First-principles data

r2SCAN with HSE06 band edges run on rhombohedral BaTiO3 in R3m, C on O's site (remark: the host's gap is unsure) finished: transition level above valence band (+4/0) = 2.52 eV, transition level below conduction band (+4/0) = 1.44 eV, transition level above valence band (0/-2) = 2.72 eV, transition level below conduction band (0/-2) = 1.24 eV